Computed values

Q: What does r2SCAN+rVV10 give for GdScH2Cl4 [P-6m2, No. 187]?
A: The electrons per atom (filled shells, Cl 3p) is 5.4 and the band centre from the valence band top (filled shells, Cl 3p) is -2.61 eV.

Q: What does r²SCAN give for Y2RuIrGe2 [Pmc21, No. 26]?
A: The electrons per atom (filled shells, Ge 4s) is 1.3, the band centre from the Fermi level (filled shells, Ge 4s) is -9.28 eV, the electrons per atom (filled shells, Ge 4p) is 2.9 and the band centre from the Fermi level (filled shells, Ge 4p) is -3.34 eV.

Q: What does r²SCAN give for UCoAl [P-62m, No. 189]?
A: The electrons per atom (filled shells, Al 3p) is 2.0 and the band centre from the Fermi level (filled shells, Al 3p) is -2.77 eV.

Task: estimate the r²SCAN result for Hf4Fe7Ge6 [Im-3m, No. 229].
Answer: electrons per atom (filled shells, Ge 4p) 3.1 and band centre from the Fermi level (filled shells, Ge 4p) -3.63 eV

Task: estimate the r²SCAN result for Au2Al2Sn [P63/mmc, No. 194].
Answer: electrons per atom (filled shells, Au 5d) 9.5, band centre from the Fermi level (filled shells, Au 5d) -5.99 eV, electrons per atom (filled shells, Al 3p) 2.1, band centre from the Fermi level (filled shells, Al 3p) -4.19 eV, electrons per atom (filled shells, Sn 5s) 1.5 and band centre from the Fermi level (filled shells, Sn 5s) -7.34 eV

Q: What does r²SCAN give for LaYNiCu [F-43m, No. 216]?
A: The electrons per atom (filled shells, La 5d) is 2.7, the band centre from the Fermi level (filled shells, La 5d) is -2.08 eV, the electrons per atom (filled shells, La 4f) is 0.2, the band centre from the Fermi level (filled shells, La 4f) is -1.58 eV, the electrons per atom (filled shells, Y 4d) is 2.1 and the band centre from the Fermi level (filled shells, Y 4d) is -2.11 eV.

Task: estimate the r2SCAN+rVV10 result for Na2SnSiS4 [Pmn21, No. 31].
Answer: electrons per atom (filled shells, Sn 5s) 1.8, band centre from the valence band top (filled shells, Sn 5s) -5.18 eV, electrons per atom (filled shells, Sn 5p) 1.8, electrons per atom (filled shells, Si 3p) 2.2, electrons per atom (filled shells, S 3p) 4.8 and band centre from the valence band top (filled shells, S 3p) -2.23 eV

Task: estimate the r²SCAN result for Ca2RuSn2 [C2/m].
Answer: electrons per atom (filled shells, Ru 4d) 7.7, band centre from the Fermi level (filled shells, Ru 4d) -1.70 eV, electrons per atom (filled shells, Sn 5s) 1.6, band centre from the Fermi level (filled shells, Sn 5s) -7.41 eV, electrons per atom (filled shells, Sn 5p) 3.3 and band centre from the Fermi level (filled shells, Sn 5p) -2.26 eV

Q: What does r²SCAN give for HoNiAl [P-62m, No. 189]?
A: The electrons per atom (filled shells, Ho 5d) is 2.3, the band centre from the Fermi level (filled shells, Ho 5d) is -2.30 eV, the electrons per atom (filled shells, Ni 3d) is 8.9, the band centre from the Fermi level (filled shells, Ni 3d) is -1.97 eV, the electrons per atom (filled shells, Al 3p) is 2.3 and the band centre from the Fermi level (filled shells, Al 3p) is -2.70 eV.

Q: What does r²SCAN give for SrCu4BiP2 [P4/mmm, No. 123]?
A: The electrons per atom (filled shells, Cu 3d) is 9.7, the band centre from the Fermi level (filled shells, Cu 3d) is -3.16 eV, the electrons per atom (filled shells, Bi 6s) is 1.8, the band centre from the Fermi level (filled shells, Bi 6s) is -11.17 eV, the electrons per atom (filled shells, Bi 6p) is 3.7 and the band centre from the Fermi level (filled shells, Bi 6p) is -3.09 eV.

Q: What does r²SCAN give for Hf3NiIr2GaAl2 [Amm2, No. 38]?
A: The electrons per atom (filled shells, Ga 4s) is 1.1, the band centre from the Fermi level (filled shells, Ga 4s) is -7.05 eV, the electrons per atom (filled shells, Ga 4p) is 2.5, the band centre from the Fermi level (filled shells, Ga 4p) is -3.23 eV, the electrons per atom (filled shells, Al 3p) is 2.4 and the band centre from the Fermi level (filled shells, Al 3p) is -3.25 eV.

Q: What does r2SCAN+rVV10 give for NbNi2S3 [P21/m, No. 11]?
A: The electrons per atom (filled shells, Ni 3d) is 8.8, the band centre from the Fermi level (filled shells, Ni 3d) is -2.02 eV, the electrons per atom (filled shells, Nb 4d) is 4.2, the band centre from the Fermi level (filled shells, Nb 4d) is -3.61 eV, the electrons per atom (filled shells, S 3p) is 4.5 and the band centre from the Fermi level (filled shells, S 3p) is -4.35 eV.

Task: estimate the r²SCAN result for NaYb2F7 [Cmm2].
Answer: electrons per atom (filled shells, Yb 5d) 0.9, band centre from the valence band top (filled shells, Yb 5d) -3.76 eV, electrons per atom (filled shells, Yb 4f) 13, band centre from the valence band top (filled shells, Yb 4f) -1.20 eV, electrons per atom (filled shells, F 2p) 5.6 and band centre from the valence band top (filled shells, F 2p) -3.11 eV

Task: estimate the r²SCAN result for Ti7GaN2 [Fm-3m, No. 225].
Answer: electrons per atom (filled shells, Ti 3d) 2.8, band centre from the Fermi level (filled shells, Ti 3d) -1.60 eV, electrons per atom (filled shells, Ga 4s) 1.2, band centre from the Fermi level (filled shells, Ga 4s) -7.03 eV, electrons per atom (filled shells, Ga 4p) 2.8 and band centre from the Fermi level (filled shells, Ga 4p) -2.44 eV

Task: estimate the r²SCAN result for SnRuIrO6 [P42nm, No. 102].
Answer: electrons per atom (filled shells, Sn 5s) 0.7, band centre from the valence band top (filled shells, Sn 5s) -7.85 eV, electrons per atom (filled shells, Sn 5p) 0.8, band centre from the valence band top (filled shells, Sn 5p) -6.07 eV, electrons per atom (filled shells, Ru 4d) 5.9 and band centre from the valence band top (filled shells, Ru 4d) -3.45 eV

Task: estimate the r²SCAN result for CaLa3Fe [Pm-3m].
Answer: electrons per atom (filled shells, La 5d) 2.4, band centre from the Fermi level (filled shells, La 5d) -1.27 eV, electrons per atom (filled shells, La 4f) 0.1, band centre from the Fermi level (filled shells, La 4f) -0.98 eV, electrons per atom (filled shells, Fe 3d) 6.9 and band centre from the Fermi level (filled shells, Fe 3d) -1.67 eV